CuGa₂PS₂ (space group I4̄m2, #119), +3% uniaxial strain along [001] by revTPSS → mean atomic volume 19.4 A^3/atom
ZrRh6Al (space group P4/mmm), +1% biaxial strain in the (001) plane by SevenNet-0 (machine-learned potential) → mean atomic volume 15.0 A^3/atom
CoCuBi (space group F-43m) by DFT-PBEsol → mean atomic volume 18.1 A^3/atom
AgRhGeS₄ (space group Imma, #74) by DFT-PBEsol → mean atomic volume 18.3 A^3/atom